formula & case & method & remark & activation barrier from reactants adsorbed at infinite separation [eV] \\
\hline
reaction Mo((CH3)3CN)2(N(CH3)2)2* + O* → Mo((CH3)3CN)2(CH3NCH2)(N(CH3)2)* + OH* on Mo(321) precovered with 7.8 O per nm² & 1.67 nm² cell & rev-vdW-DF2 & this method missed its lab check on clean surfaces' barriers; the layer rearranges into a higher form than its reference, and a lower one may exist; it may split as it lands & 1.90 \\